Calculated properties

* MoNiSi in No. 62, (100) surface plane, d_slab = 8.9 Å: DFT-r2SCAN surface energy 3.0 J/m2
* ThCuPO in No. 129, (100) surface plane, d_slab = 7.7 Å: DFT-HSE06 (remark: doubtful: it includes the strain energy of another functional's geometry) surface energy 1.5 J/m2
* HfCrP in No. 189, (10-10) surface plane, d_slab = 17.0 Å: DFT-PBEsol mean distance to the nearest neighbour 2.457 Å, distance between the film's outermost nuclei 15.75 Å, shortest distance between two atoms 2.324 Å
* ordered Zr0.75Ti0.25Ni2 in No. 71: DFT-PBEsol volume 13 Å³/atom
* Au5AgSb in No. 123, Sb-site As, 1 of 4 replaced: DFT-r2SCAN lattice constant a 4.050 Å, lattice constant c 8.294 Å, mean distance from the doped site to its 8 nearest neighbours 2.811 Å, change in volume per atom -1.139 %
* La4As3N in No. 221: DFT-r2SCAN (remark: doubtful: the gap is so narrow that the bands may be crossed or inverted) computed band gap 0.0 eV
* Zr6PdIn in No. 139, (100) surface plane, d_slab = 8.8 Å: DFT-PBEsol density of states within about 0.2 eV of the Fermi level 1.224 states/eV per atom
* Y2Pt9Sb in No. 123, Y-site Zr, 1 of 4 replaced: AM05 (remark: doubtful: it includes the strain energy of another functional's geometry) substitution energy -0.4 eV
* BaIr2In5 in No. 71, (010) surface plane, d_slab = 11.8 Å: DFT-PBEsol surface energy 0.9 J/m2
* FePtCu2 in P4mm, (110) surface, 3.8 Å film: DFT-r2SCAN (remark: doubtful: it includes the strain energy of another functional's geometry) surface energy 1.9 J/m2
* CaYTeSe in No. 160, (11-20) surface plane, d_slab = 8.4 Å: r2SCAN+rVV10 density of states within about 0.2 eV of the Fermi level 0.619 states/eV per atom
* rock-salt InSe in Fm-3m, V substituting for In, 12.5% V: PBEsol+DMFT largest lasting moment of a d shell in the paramagnet 2.816 μB, largest instantaneous moment of a d shell 3.003 μB
* WRhPtNi in I-4m2: DFT-r2SCAN lattice constant a 3.811 Å, lattice constant c 7.546 Å
* RhNiZn2 in No. 123, neutral vacancy on the Zn sublattice, supercell size: 32 atoms, reference: pure elements: r2SCAN+rVV10 formation energy 2.8 eV
* Pd3NiSb8 in No. 148, (0001) surface plane, d_slab = 3.7 Å: DFT-PBEsol surface energy 0.5 J/m2
* Ta13Mo3 in No. 38: r2SCAN+SOC density of states within about 0.4 eV of the Fermi level 1.100 states/eV per atom